r2SCAN+rVV10 gives a surface Al atom (bonded to 7 Al, and to O of the adsorbate; 0.2 Å above the adsorbate-free surface's top heavy atom; one of 2 alike) beside intact adsorbed CO2 on bare Al(111) surface (adsorption density 0.91 nm⁻²) (remark: at best metastable, as a reacted form is lower) a shortest Al–Al bond length of 2.68 Å, a largest bonded Al–Al distance of 2.95 Å and a substrate–adsorbate bond distance d(Al–O) of 1.85 Å.